At the PBEsol level, FePd3PtNi3 (P-4m2) (on the lattice of FeCo3PtNi3) shows a magnetization M of 0.66 μB/atom.

At the SevenNet-l3i5 (machine-learned potential) level, ScPd4AuZn2 (#166) shows a ΔEf of -0.61 eV/atom.